DFT results

Formula, Case, Theory, Remark, Mean out-of-plane polar cation-anion offset in the bulk [Å]
a shorted capacitor of wurtzite Al0.75Sc0.25N (0001) between V(110) electrodes, "8 cation planes thick, ordered alloy with zigzag chains of the rarer cation, bcc V strained to fit the film, single domain", r2SCAN+rVV10, not checked against measurements, 0.55